Calculated properties

hydrogenated amorphous silicon, with 10% H (modelled as H12Si108), reaction Si-H + HBr → Si-Br + H2 of one molecule with one Si-H bond, at one 1.49 Å bond picked for a low transition state, with the attacked Si bonded to H at 1.49, Si at 2.37, Si at 2.42 and Si at 2.48 Å, and the leaving H to 1 Si, before the molecule comes
functional: r2SCAN+rVV10
remark: a learned potential made the glass
Bader atomic charge Q of the attacked silicon centre: 0.75 e
Bader charge on the leaving H atom: -0.62 e

a-SiC:H with 42 at.% H (modeled as Si40C44H60), reaction Si-C + HBr → Si-Br + H-C of one molecule with one Si-C bond, at one 1.89 Å bond picked for a low product, with the attacked Si bonded to 4 C, and the leaving C to 1 H and 3 Si at angles of 84°, 113° and 116° to the bond, before the molecule comes
functional: r2SCAN+rVV10
remark: the glass is a bond-switching model
Bader atomic charge Q of the attacked silicon centre: 2.78 e
Bader charge on the leaving C atom: -2.03 e

amorphous SiOCN with 11% H (modelled as Si40O40N18C10H14), reaction Si-N + HBr → Si-Br + H-N of one molecule with one Si-N bond, at one 1.74 Å bond picked as typical, with the attacked Si bonded to 3 O and 1 N, and the leaving N to 1 H and 2 Si at angles of 107° and 139° to the bond, with the molecule beside it, before it reacts
functional: r2SCAN+rVV10
remark: the glass is a bond-switching model
Bader atomic charge Q of the attacked silicon centre: 3.22 e
Bader charge on the leaving N atom: -1.96 e
net atomic charge of the molecule's Br from Bader analysis: -0.24 e
Bader charge q(H) of the transferred atom: 0.25 e

boron-doped amorphous silica (4 B per 15 Si, Si30B8O72 supercell), reaction Si-O + HCl → Si-Cl + H-O of one molecule with one Si-O bond, at one 1.61 Å bond picked as typical, with the attacked Si bonded to 4 O, and the leaving O to 2 Si at an angle of 144° to the bond, at the transition state
functional: r2SCAN+rVV10
remark: the glass is a bond-switching model
Bader atomic charge Q of the attacked silicon centre: 3.20 e
Bader charge on the leaving O atom: -1.49 e
net atomic charge of the molecule's Cl from Bader analysis: -0.75 e
Bader charge q(H) of the transferred atom: 0.66 e